crystal, space group, case, functional, remark, largest spin moment on one atom [μB]
FeZn2O3, No. 15, -, PBE+U, -, 3.720
Mn3NiP2, No. 26, -, GGA-PBE, -, 2.700
TiNiAl2, Fm-3m, at 4.5 GPa, GGA-PBE, doubtful, 0.002
CoNiO2, No. 10, -, LDA, -, 2.229